Simulation summary

When the (001) surface of ZrTa5Ru6 (P2/m) (13.6 Å film) is calculated with GGA-PBEsol, the surface formation energy is 2.44 J/m². When BiYO₄(0 0 1) (P2/c, No. 13) (t_film = 5.4 Å) is calculated with r2SCAN+D3(BJ), the surface formation energy is 1.27 J/m². We ran r²SCAN on Zr₃N₂(0001) (R3̄c, No. 167) (t_film = 7.8 Å) and found that its surface formation energy is 2.57 J/m². When the (10-10) surface of Sc3Pd2Zn3 (P-62m) (17.9 Å film) is calculated with r²SCAN, the surface formation energy is 1.62 J/m². When the (11-20) surface of LuAuSi (P-6m2) (4.3 Å film) is calculated with r2SCAN+SOC (remark: doubtful: it includes the strain energy of another functional's geometry), the surface formation energy is 1.56 J/m². We ran MACE-MPA-0 (machine-learned potential) on Ga₂Hf(0 1 0) (Cmmm, No. 65) (t_film = 12.7 Å) and found that its surface formation energy is 1.42 J/m². When MoNaF₆(0 0 1) (Fm3̄m, No. 225) (t_film = 8.4 Å) is calculated with SOGGA (remark: doubtful: it includes the strain energy of another functional's geometry), the surface formation energy is 0.08 J/m². When AlPd₂Pt(1 0 1) (I4/mcm, No. 140) (t_film = 8.9 Å) is calculated with r2SCAN+SOC (remark: doubtful: it includes the strain energy of another functional's geometry), the surface formation energy is 1.64 J/m².